{"compound": "barium manganese tin oxide Ba2MnSnO6", "space_group": "P-3m1", "system": "+1% strain along [0001], no Poisson relaxation", "method": "MACE-MPA-0 (machine-learned potential)", "E(ε) − E(0) [meV per atom]": 0.937, "axial stress under uniaxial loading (tensile positive) [GPa]": 1.884}
{"compound": "calcium manganese tin oxide CaMnSnO4", "space_group": "Imma", "system": "uniaxial strain ε = +2% along [100]", "method": "rigid-ion Morse (force field)", "E(ε) − E(0) [meV per atom]": 2.736, "axial stress under uniaxial loading (tensile positive) [GPa]": 3.142}
{"compound": "MgZnGeO4", "space_group": "Imma", "system": "uniaxial strain ε = -1% along [100]", "method": "PBEsol", "E(ε) − E(0) [meV per atom]": 0.839, "axial stress under uniaxial loading (tensile positive) [GPa]": -2.386}
{"compound": "lanthanum boride LaB2", "space_group": "P6/mmm", "system": "+3% (11-20) biaxial strain", "method": "PBE", "remark": "doubtful", "E(ε) − E(0) [meV per atom]": 4.203}
{"compound": "W3Mo5 intermetallic", "space_group": "C2", "system": "+2.4% (001) biaxial strain", "method": "PBEsol", "remark": "doubtful", "E(ε) − E(0) [meV per atom]": 25.04}
{"compound": "Ti3P-type Ta3Si", "system": "+1.6% strain along [001], no Poisson relaxation", "method": "PET-OMAD-S (machine-learned potential)", "E(ε) − E(0) [meV per atom]": 3.752, "axial stress under uniaxial loading (tensile positive) [GPa]": 4.444}
{"compound": "gamma-lithium arsenate", "system": "+0.75% (001) biaxial strain", "method": "PBE", "E(ε) − E(0) [meV per atom]": 0.354, "direction-averaged in-plane stress σip (positive for tension) [GPa]": 0.984}
{"compound": "cobalt nickel silicide Co3NiSi8", "space_group": "Cmmm", "system": "(001)-plane biaxial strain: -4.5%, cell clamped out of plane", "method": "PBEsol", "remark": "doubtful", "E(ε) − E(0) [meV per atom]": 79.33}